First-principles data

r2SCAN with a full core hole gives an O atom (neighbours Ga at 1.82 Å (which has 4 O), Ga at 1.89 Å (4 O), Zn at 2.00 Å (4 O)) in a-GaZnO (Ga:Zn = 1:2) (defect-free, quenched sample 5, 1 eV broadening, energy scale calibrated to ZnO's measured peak) (remark: not checked against measurements; a learned potential made the glass) an oxygen K-edge photoabsorption cross section at peak 1 of 3 of 1.11 Mb, an O K-edge XANES peak height (absolute cross section, 2nd of 3 peaks) of 0.64 Mb and a σ_peak (O K-edge XAS, peak 3 of 3) of 0.41 Mb.
r2SCAN with half a core hole gives an O atom (neighbours Ga at 1.89 Å (which has 4 O), Ga at 2.02 Å (5 O), In at 2.19 Å (7 O), In at 2.23 Å (6 O)) in amorphous In-Ga oxide (In:Ga = 2:1) (defect-free, quenched sample 2, 1 eV broadening, energy scale calibrated to ZnO's measured peak) (remark: not checked against measurements; a learned potential made the glass) an oxygen K-edge photoabsorption cross section at peak 1 of 4 of 0.98 Mb, an O K-edge XANES peak height (absolute cross section, 2nd of 4 peaks) of 0.94 Mb, a σ_peak (O K-edge XAS, peak 3 of 4) of 1.15 Mb and a photoabsorption cross-section σ at O K-edge peak 4 of 4 of 0.43 Mb.
r2SCAN with half a core hole gives an O atom (neighbours Ga at 1.85 Å (which has 4 O), Zn at 2.10 Å (4 O), Zn at 2.11 Å (4 O), In at 2.48 Å (6 O); 1.64 Å from the defect) at an O vacancy (charge +2; the missing O was bonded to 1 In, 1 Ga and 2 Zn; nearest metals Zn at 1.9 Å, Zn at 2.2 Å, Ga at 2.4 Å, In at 2.6 Å and Zn at 3.1 Å) in amorphous In-Ga-Zn-O (In:Ga:Zn = 5:1:6) (1 eV broadening, energy scale calibrated to ZnO's measured peak) (remark: not checked against measurements; a learned potential made the glass) an oxygen K-edge photoabsorption cross section at peak 1 of 3 of 0.96 Mb, an O K-edge XANES peak height (absolute cross section, 2nd of 3 peaks) of 1.06 Mb and a σ_peak (O K-edge XAS, peak 3 of 3) of 0.85 Mb.
r2SCAN with half a core hole gives an O atom (neighbours Ga at 1.81 Å (which has 4 O), Zn at 1.88 Å (4 O), Zn at 1.96 Å (4 O)) in a-GaZnO (Ga:Zn = 1:1) (defect-free, quenched sample 5, 1 eV broadening, energy scale calibrated to ZnO's measured peak) (remark: not checked against measurements; a learned potential made the glass) an O K-edge XANES peak cross-section (only peak) of 1.40 Mb.
LAK with a full core hole on r2SCAN geometries predicts that an O atom (neighbours Ga at 1.91 Å (which has 4 O), Zn at 1.94 Å (4 O), Zn at 1.99 Å (3 O), Zn at 2.13 Å (4 O); 2.28 Å from the defect) at an O vacancy (charge +2; the missing O was bonded to 1 Ga and 3 Zn; nearest metals Zn at 2.2 Å, Zn at 2.3 Å, Zn at 2.3 Å, Ga at 2.7 Å and Zn at 3.2 Å) in amorphous In-Ga-Zn oxide (In:Ga:Zn = 1:1:2) (1 eV broadening, energy scale calibrated to ZnO's measured peak) (remark: not checked against measurements; a learned potential made the glass) has an oxygen K-edge photoabsorption cross section at peak 1 of 2 of 1.00 Mb and an O K-edge XANES peak height (absolute cross section, 2nd of 2 peaks) of 0.54 Mb.
r2SCAN with half a core hole predicts that an O atom (neighbours In at 2.05 Å (which has 6 O), In at 2.13 Å (6 O), In at 2.14 Å (6 O)) in amorphous In2O3 (defect-free, quenched sample 6, 1 eV broadening, energy scale calibrated to ZnO's measured peak) (remark: not checked against measurements; a learned potential made the glass) has an oxygen K-edge photoabsorption cross section at peak 1 of 3 of 0.86 Mb, an O K-edge XANES peak height (absolute cross section, 2nd of 3 peaks) of 1.01 Mb and a σ_peak (O K-edge XAS, peak 3 of 3) of 0.98 Mb.
LAK with a full core hole on r2SCAN geometries gives an O atom (neighbours Ga at 1.83 Å (which has 4 O), Zn at 1.94 Å (4 O), In at 2.11 Å (5 O); 3.02 Å from the defect) at an O vacancy (charge +2; the missing O was bonded to 1 In, 2 Ga and 1 Zn; nearest metals Ga at 2.1 Å, Ga at 2.3 Å, In at 2.7 Å, Ga at 3.0 Å and Zn at 3.0 Å) in amorphous In-Ga-Zn-O (In:Ga:Zn = 2:1:1) (1 eV broadening, energy scale calibrated to ZnO's measured peak) (remark: not checked against measurements; a learned potential made the glass; includes a lasting rearrangement of the glass) an oxygen K-edge photoabsorption cross section at peak 1 of 3 of 0.91 Mb, an O K-edge XANES peak height (absolute cross section, 2nd of 3 peaks) of 0.84 Mb and a σ_peak (O K-edge XAS, peak 3 of 3) of 0.38 Mb.
LAK with a full core hole on r2SCAN geometries gives an O atom (neighbours Ga at 1.84 Å (which has 4 O), Ga at 1.88 Å (5 O), Zn at 2.03 Å (4 O)) in amorphous In-Ga-Zn-O (In:Ga:Zn = 1:2:1) (defect-free, quenched sample 5, 1 eV broadening, energy scale calibrated to ZnO's measured peak) (remark: not checked against measurements; a learned potential made the glass) an oxygen K-edge photoabsorption cross section at peak 1 of 2 of 1.33 Mb and an O K-edge XANES peak height (absolute cross section, 2nd of 2 peaks) of 0.33 Mb.
r2SCAN with half a core hole gives an O atom (neighbours Ga at 1.81 Å (which has 4 O), In at 2.06 Å (5 O), In at 2.11 Å (6 O); 2.13 Å from the defect) at an O vacancy (charge +2; the missing O was bonded to 1 In, 1 Ga and 1 Zn; nearest metals Ga at 2.4 Å, In at 2.5 Å, Zn at 2.6 Å, Ga at 2.8 Å and Zn at 3.3 Å) in underdense amorphous InGaZnO4 of density 5.24 g/cm³ (1 eV broadening, energy scale calibrated to ZnO's measured peak) (remark: not checked against measurements; a learned potential made the glass) an oxygen K-edge photoabsorption cross section at peak 1 of 3 of 1.01 Mb, an O K-edge XANES peak height (absolute cross section, 2nd of 3 peaks) of 1.19 Mb and a σ_peak (O K-edge XAS, peak 3 of 3) of 0.64 Mb.
LAK with a full core hole on r2SCAN geometries gives an O atom (neighbours Zn at 1.94 Å (which has 4 O), Ga at 2.01 Å (5 O), Zn at 2.12 Å (4 O), In at 2.33 Å (6 O); 3.14 Å from the defect) at an O vacancy (charge +2; the missing O was bonded to 2 Ga and 2 Zn; nearest metals Ga at 1.9 Å, Zn at 2.4 Å, Ga at 2.4 Å, Zn at 2.5 Å and Zn at 3.6 Å) in amorphous In-Ga-Zn-O (In:Ga:Zn = 2:1:3) (1 eV broadening, energy scale calibrated to ZnO's measured peak) (remark: not checked against measurements; a learned potential made the glass; includes a lasting rearrangement of the glass) an oxygen K-edge photoabsorption cross section at peak 1 of 4 of 1.35 Mb, an O K-edge XANES peak height (absolute cross section, 2nd of 4 peaks) of 0.71 Mb, a σ_peak (O K-edge XAS, peak 3 of 4) of 0.55 Mb and a photoabsorption cross-section σ at O K-edge peak 4 of 4 of 0.42 Mb.
LAK with a full core hole on r2SCAN geometries predicts that the mean spectrum of 8 random O atoms in amorphous In-Ga-Zn-O (In:Ga:Zn = 3:1:2) (defect-free, quenched sample 7, 1 eV broadening, energy scale calibrated to ZnO's measured peak) (remark: not checked against measurements; a learned potential made the glass) has an oxygen K-edge photoabsorption cross section at peak 1 of 2 of 0.92 Mb and an O K-edge XANES peak height (absolute cross section, 2nd of 2 peaks) of 0.75 Mb.
r2SCAN with a full core hole gives an O atom (neighbours Ga at 1.83 Å (which has 4 O), Ga at 1.99 Å (5 O), Zn at 2.09 Å (4 O); 3.23 Å from the defect) at an O vacancy (charge 0; the missing O was bonded to 2 Ga and 1 Zn; nearest metals Zn at 1.3 Å, Ga at 1.5 Å, Ga at 2.9 Å, Ga at 3.2 Å and Ga at 3.3 Å) in amorphous In-Ga-Zn-O (In:Ga:Zn = 1:4:1) (1 eV broadening, energy scale calibrated to ZnO's measured peak) (remark: not checked against measurements; a learned potential made the glass) an oxygen K-edge photoabsorption cross section at peak 1 of 3 of 1.32 Mb, an O K-edge XANES peak height (absolute cross section, 2nd of 3 peaks) of 0.56 Mb and a σ_peak (O K-edge XAS, peak 3 of 3) of 0.55 Mb.
r2SCAN with half a core hole predicts that an O atom (neighbours Ga at 1.90 Å (which has 6 O), In at 2.11 Å (5 O), In at 2.18 Å (6 O)) in a-InGaO (In:Ga = 3:1) (defect-free, quenched sample 7, 1 eV broadening, energy scale calibrated to ZnO's measured peak) (remark: not checked against measurements; a learned potential made the glass) has an oxygen K-edge photoabsorption cross section at peak 1 of 3 of 0.82 Mb, an O K-edge XANES peak height (absolute cross section, 2nd of 3 peaks) of 0.93 Mb and a σ_peak (O K-edge XAS, peak 3 of 3) of 0.96 Mb.
LAK with a full core hole on r2SCAN geometries gives an O atom (neighbours Zn at 1.97 Å (which has 4 O), Zn at 2.02 Å (4 O), In at 2.15 Å (5 O), In at 2.32 Å (5 O)) in a-InZnO (In:Zn = 1:1) (defect-free, quenched sample 5, 1 eV broadening, energy scale calibrated to ZnO's measured peak) (remark: not checked against measurements; a learned potential made the glass) an oxygen K-edge photoabsorption cross section at peak 1 of 3 of 1.00 Mb, an O K-edge XANES peak height (absolute cross section, 2nd of 3 peaks) of 0.84 Mb and a σ_peak (O K-edge XAS, peak 3 of 3) of 0.49 Mb.
r2SCAN with a full core hole gives an O atom (of a hydroxyl; neighbours Zn at 2.01 Å (which has 4 O), Zn at 2.10 Å (4 O), In at 2.15 Å (5 O); H at 0.997 Å; 1.0 Å from the defect) at interstitial H (charge +1; as a hydroxyl; nearest metals Zn at 2.4 Å, Zn at 2.4 Å, Zn at 2.5 Å, Zn at 2.6 Å and Zn at 2.7 Å) in amorphous In-Zn oxide (In:Zn = 1:5) (1 eV broadening, energy scale calibrated to ZnO's measured peak) (remark: not checked against measurements; a learned potential made the glass; includes a lasting rearrangement of the glass) an oxygen K-edge photoabsorption cross section at peak 1 of 4 of 1.03 Mb, an O K-edge XANES peak height (absolute cross section, 2nd of 4 peaks) of 1.08 Mb, a σ_peak (O K-edge XAS, peak 3 of 4) of 1.22 Mb and a photoabsorption cross-section σ at O K-edge peak 4 of 4 of 0.43 Mb.
LAK with a full core hole on r2SCAN geometries predicts that an O atom (neighbours Ga at 1.84 Å (which has 4 O), Zn at 1.88 Å (4 O), Zn at 1.91 Å (4 O)) in a-GaZnO (Ga:Zn = 1:5) (defect-free, quenched sample 4, 1 eV broadening, energy scale calibrated to ZnO's measured peak) (remark: not checked against measurements; a learned potential made the glass) has an O K-edge XANES peak cross-section (only peak) of 1.14 Mb.
r2SCAN with a full core hole gives the mean spectrum of 8 random O atoms in a-InGaO (In:Ga = 1:2) (defect-free, quenched sample 8, 1 eV broadening, energy scale calibrated to ZnO's measured peak) (remark: not checked against measurements; a learned potential made the glass) an oxygen K-edge photoabsorption cross section at peak 1 of 2 of 1.14 Mb and an O K-edge XANES peak height (absolute cross section, 2nd of 2 peaks) of 0.89 Mb.
LAK with a full core hole on r2SCAN geometries gives an O atom (neighbours Ga at 1.86 Å (which has 5 O), Ga at 1.90 Å (5 O), Zn at 2.00 Å (5 O)) in a-GaZnO (Ga:Zn = 2:1) (defect-free, quenched sample 1, 1 eV broadening, energy scale calibrated to ZnO's measured peak) (remark: not checked against measurements; a learned potential made the glass) an oxygen K-edge photoabsorption cross section at peak 1 of 2 of 1.22 Mb and an O K-edge XANES peak height (absolute cross section, 2nd of 2 peaks) of 0.82 Mb.
r2SCAN with half a core hole gives an O atom (of a hydroxyl; neighbours Zn at 2.04 Å (which has 5 O), In at 2.23 Å (5 O), In at 2.36 Å (6 O); H at 0.992 Å; 0.99 Å from the defect) at interstitial H (charge +1; as a hydroxyl; nearest metals Zn at 2.4 Å, In at 2.6 Å, Zn at 2.7 Å, In at 2.7 Å and In at 2.8 Å) in a-InZnO (In:Zn = 5:1) (1 eV broadening, energy scale calibrated to ZnO's measured peak) (remark: not checked against measurements; a learned potential made the glass) an oxygen K-edge photoabsorption cross section at peak 1 of 2 of 1.36 Mb and an O K-edge XANES peak height (absolute cross section, 2nd of 2 peaks) of 0.51 Mb.
r2SCAN with a full core hole gives the mean spectrum of 64 random O atoms in amorphous Ga2O3 (defect-free, 1 eV broadening, energy scale calibrated to ZnO's measured peak) (remark: not checked against measurements; a learned potential made the glass) an O K-edge XANES peak cross-section (only peak) of 1.10 Mb.
LAK with a full core hole on r2SCAN geometries gives an O atom (neighbours Ga at 1.83 Å (which has 4 O), Ga at 1.95 Å (5 O), Ga at 2.00 Å (4 O), In at 2.62 Å (6 O)) in a-InGaO (In:Ga = 1:5) (defect-free, quenched sample 5, 1 eV broadening, energy scale calibrated to ZnO's measured peak) (remark: not checked against measurements; a learned potential made the glass) an oxygen K-edge photoabsorption cross section at peak 1 of 3 of 1.18 Mb, an O K-edge XANES peak height (absolute cross section, 2nd of 3 peaks) of 0.61 Mb and a σ_peak (O K-edge XAS, peak 3 of 3) of 0.58 Mb.
r2SCAN with a full core hole predicts that an O atom (neighbours Zn at 1.97 Å (which has 4 O), In at 2.05 Å (4 O), In at 2.17 Å (6 O), Zn at 2.44 Å (5 O); 2.22 Å from the defect) at an O vacancy (charge +2; the missing O was bonded to 2 In, 1 Ga and 1 Zn; nearest metals Zn at 2.0 Å, Ga at 2.5 Å, In at 2.6 Å, In at 2.7 Å and Ga at 2.8 Å) in amorphous In-Ga-Zn-O (In:Ga:Zn = 2:1:2) (1 eV broadening, energy scale calibrated to ZnO's measured peak) (remark: not checked against measurements; a learned potential made the glass) has an oxygen K-edge photoabsorption cross section at peak 1 of 3 of 0.80 Mb, an O K-edge XANES peak height (absolute cross section, 2nd of 3 peaks) of 0.97 Mb and a σ_peak (O K-edge XAS, peak 3 of 3) of 0.44 Mb.
r2SCAN with a full core hole predicts that an O atom (neighbours Zn at 1.97 Å (which has 4 O), In at 2.11 Å (4 O), In at 2.17 Å (6 O); 2.33 Å from the defect) at an O vacancy (charge +2; the missing O was bonded to 3 In and 1 Zn; nearest metals In at 2.1 Å, In at 2.2 Å, Zn at 2.3 Å, In at 2.7 Å and Zn at 3.2 Å) in a-InZnO (In:Zn = 2:1) (1 eV broadening, energy scale calibrated to ZnO's measured peak) (remark: not checked against measurements; a learned potential made the glass; includes a lasting rearrangement of the glass) has an oxygen K-edge photoabsorption cross section at peak 1 of 5 of 0.84 Mb, an O K-edge XANES peak height (absolute cross section, 2nd of 5 peaks) of 0.79 Mb, a σ_peak (O K-edge XAS, peak 3 of 5) of 0.77 Mb, a photoabsorption cross-section σ at O K-edge peak 4 of 5 of 0.44 Mb and a photoabsorption cross-section σ at O K-edge peak 5 of 5 of 0.36 Mb.
r2SCAN with half a core hole gives an O atom (neighbours Ga at 1.87 Å (which has 4 O), In at 2.20 Å (6 O), Zn at 2.22 Å (5 O), In at 2.24 Å (6 O)) in amorphous In-Ga-Zn-O (In:Ga:Zn = 2:3:1) (defect-free, quenched sample 7, 1 eV broadening, energy scale calibrated to ZnO's measured peak) (remark: not checked against measurements; a learned potential made the glass) an oxygen K-edge photoabsorption cross section at peak 1 of 4 of 0.99 Mb, an O K-edge XANES peak height (absolute cross section, 2nd of 4 peaks) of 1.07 Mb, a σ_peak (O K-edge XAS, peak 3 of 4) of 1.00 Mb and a photoabsorption cross-section σ at O K-edge peak 4 of 4 of 0.42 Mb.